Computed values

- Mo2AlSb3 [P-4m2]: optB86b-vdW+SOC near-Fermi-level density of states (DOS, window half-width ≈ 0.2 eV) 0.722 states/eV per atom, highest spin moment of any atom 0.478 μ_B, maximum on-site orbital magnetic moment (absolute value) 0.004 μ_B
- ScIrRh6 [Fm-3m]: PBEsol near-Fermi-level density of states (DOS, window half-width ≈ 0.2 eV) 0.888 states/eV per atom, G_Hill 157.2 GPa, isotropic Young's modulus in the Voigt–Reuss–Hill (VRH) scheme 394.6 GPa, elastic stiffness c11 416.0 GPa, elastic stiffness c12 194.1 GPa, elastic stiffness c44 198.6 GPa
- ScCuIn [F-43m], using the ScZnIn cell parameters: HSE06 near-Fermi-level density of states (DOS, window half-width ≈ 0.2 eV) 0.868 states/eV per atom, mean Fermi speed 3.629 10⁵ m/s
- Ti2Mo2Ru [I4/mmm]: HSE06 near-Fermi-level density of states (DOS, window half-width ≈ 0.2 eV) 0.387 states/eV per atom
- ZrHf3C4 [Pmmm], on the lattice of ZrNb3C4: PBEsol near-Fermi-level density of states (DOS, window half-width ≈ 0.2 eV) 0.137 states/eV per atom
- TiSn2Te6 [P-31m]: LDA (remark: doubtful) near-Fermi-level density of states (DOS, window half-width ≈ 0.2 eV) 0.953 states/eV per atom
- NbAgCo3Ni [R3m], +0.75% isotropic strain within the (0001) plane: PBEsol near-Fermi-level density of states (DOS, window half-width ≈ 0.2 eV) 1.092 states/eV per atom, spin polarization near the Fermi level -44.74 %, highest spin moment of any atom 0.870 μ_B, strain-induced change in total energy 1.955 meV/atom, average in-plane stress (σ_xx + σ_yy)/2 (tensile > 0) 3.176 GPa
- Mg3Ti2 [R-3m], using the Mg3Hf2 cell parameters: LDA near-Fermi-level density of states (DOS, window half-width ≈ 0.2 eV) 0.856 states/eV per atom
- Zr2CuHg [P4/mmm]: r2SCAN near-Fermi-level density of states (DOS, window half-width ≈ 0.2 eV) 1.075 states/eV per atom, mean Fermi speed 3.782 10⁵ m/s
- Ta3NbRe2 [P4/mmm]: MS-PBEl near-Fermi-level density of states (DOS, window half-width ≈ 0.2 eV) 0.403 states/eV per atom
- BeSiB [F-43m]: LDA near-Fermi-level density of states (DOS, window half-width ≈ 0.2 eV) 0.373 states/eV per atom, mean Fermi speed 9.387 10⁵ m/s
- ZnGe [C2/m]: MS0 near-Fermi-level density of states (DOS, window half-width ≈ 0.2 eV) 0.208 states/eV per atom, mean Fermi speed 9.897 10⁵ m/s
- Mn2Co3Al [Cmmm]: rev-vdW-DF2 near-Fermi-level density of states (DOS, window half-width ≈ 0.2 eV) 0.477 states/eV per atom, spin polarization near the Fermi level 84.32 %, highest spin moment of any atom 2.673 μ_B
- YCuZn [Cmcm], using the YPdZn cell parameters: BEEF-vdW near-Fermi-level density of states (DOS, window half-width ≈ 0.2 eV) 0.693 states/eV per atom
- Ta3Mo [Cmcm]: TPSS near-Fermi-level density of states (DOS, window half-width ≈ 0.2 eV) 1.021 states/eV per atom
- TiCuAg [I4mm]: BLYP near-Fermi-level density of states (DOS, window half-width ≈ 0.2 eV) 0.621 states/eV per atom, mean Fermi speed 2.511 10⁵ m/s, spin polarization near the Fermi level 4.89 %, highest spin moment of any atom 0.329 μ_B
- Co2Fe3 [C2/m], +1.2% isotropic strain within the (001) plane: HSE06 near-Fermi-level density of states (DOS, window half-width ≈ 0.2 eV) 0.249 states/eV per atom, spin polarization near the Fermi level -7.40 %, highest spin moment of any atom 3.129 μ_B, strain-induced change in total energy 3.718 meV/atom, average in-plane stress (σ_xx + σ_yy)/2 (tensile > 0) 4.011 GPa
- Pt3SSe2Te3 [P3m1], +3% strain along the [1-100] axis, no transverse cell relaxation: HSE06+D3(BJ) near-Fermi-level density of states (DOS, window half-width ≈ 0.2 eV) 0.246 states/eV per atom, strain-induced change in total energy 12.39 meV/atom, axial stress under uniaxial loading (tensile positive) 6.055 GPa
- TiNiAl2 [P4/mmm]: LAK near-Fermi-level density of states (DOS, window half-width ≈ 0.2 eV) 0.448 states/eV per atom, mean Fermi speed 4.188 10⁵ m/s
- Ni2GaSb [P-6m2]: r2SCAN+rVV10 near-Fermi-level density of states (DOS, window half-width ≈ 0.2 eV) 0.493 states/eV per atom, mean Fermi speed 6.783 10⁵ m/s
- CuAgSb [P4/nmm]: PBEsol near-Fermi-level density of states (DOS, window half-width ≈ 0.2 eV) 0.350 states/eV per atom, G_Hill 26.60 GPa, isotropic Young's modulus in the Voigt–Reuss–Hill (VRH) scheme 73.32 GPa, elastic stiffness c11 124.0 GPa, elastic stiffness c12 75.93 GPa, elastic stiffness c13 90.19 GPa
- Ba2AgCu [R3m], -1% isotropic strain within the (11-20) plane: PBEsol near-Fermi-level density of states (DOS, window half-width ≈ 0.2 eV) 0.674 states/eV per atom, mean Fermi speed 3.708 10⁵ m/s, strain-induced change in total energy 0.765 meV/atom, average in-plane stress (σ_xx + σ_yy)/2 (tensile > 0) -0.324 GPa
- ZrS (zirconium monosulfide) [P4/nmm], +1.6% (110) biaxial strain, out-of-plane dimension fixed: r2SCAN near-Fermi-level density of states (DOS, window half-width ≈ 0.2 eV) 0.670 states/eV per atom, strain-induced change in total energy 8.468 meV/atom, average in-plane stress (σ_xx + σ_yy)/2 (tensile > 0) 4.354 GPa
- Sc2AgCu [Cmcm]: r2SCAN+D3(BJ)-ATM near-Fermi-level density of states (DOS, window half-width ≈ 0.2 eV) 0.668 states/eV per atom
- AlZrSiN [P63mc]: HSE06 near-Fermi-level density of states (DOS, window half-width ≈ 0.2 eV) 0.467 states/eV per atom
- CuGeAsTe [R3m]: HSE12s near-Fermi-level density of states (DOS, window half-width ≈ 0.2 eV) 0.177 states/eV per atom, mean Fermi speed 4.480 10⁵ m/s
- RuCu [P4/nmm]: PBEsol near-Fermi-level density of states (DOS, window half-width ≈ 0.2 eV) 0.842 states/eV per atom, mean Fermi speed 4.349 10⁵ m/s, ħω_p (directional average) 6.431 eV, unscreened plasma energy in the basal plane 7.087 eV, intraband plasma energy for polarisation parallel to the c axis 4.857 eV, directionally averaged resistivity–mean free path product 6.059 10⁻¹⁶ Ω m²
- LaNi2Si [R-3m]: HISS (remark: doubtful: the average over energy may be far from the value at the Fermi level itself, and can even change the other way) near-Fermi-level density of states (DOS, window half-width ≈ 0.2 eV) 0.428 states/eV per atom
- Lu2PdAg [P4/mmm]: MS1 near-Fermi-level density of states (DOS, window half-width ≈ 0.2 eV) 0.612 states/eV per atom
- Mg2NiPd [Fm-3m], using the Mg2NiCu cell parameters: HSE06 (remark: doubtful: the cells may be in different spin or electronic states, so their differences needn't come from the stated change) near-Fermi-level density of states (DOS, window half-width ≈ 0.2 eV) 0.230 states/eV per atom
- ScZrCuZn [P4mm]: r2SCAN+D3(BJ) near-Fermi-level density of states (DOS, window half-width ≈ 0.2 eV) 0.665 states/eV per atom, mean Fermi speed 3.232 10⁵ m/s, spin polarization near the Fermi level -3.54 %, highest spin moment of any atom 0.591 μ_B
- Ca2Mg3Au [R-3m]: PBEsol (remark: doubtful) near-Fermi-level density of states (DOS, window half-width ≈ 0.2 eV) 0.680 states/eV per atom